Simulation summary

Q: What does DFT-LDA give for polar Pca2₁ Hf0.5Zr0.5O2 containing Ho on 12.5% of cation sites together with compensating O-site vacancies on 3.12% of O sites (fully relaxed, single Hf14Zr14Ho4O62 SQS) (remark: not checked against measurements)?
A: The ⟨ε_∞⟩ is 5.16.

Task: estimate the r²SCAN+rVV10 result for monoclinic (P21/c) ZrO2 with Sc on 3.12% of the cation sites and H on 1.56% of the anion sites (stress-free, one quasi-random Zr31ScO63H cell) (remark: not checked against measurements).
Answer: ⟨ε_∞⟩ 4.88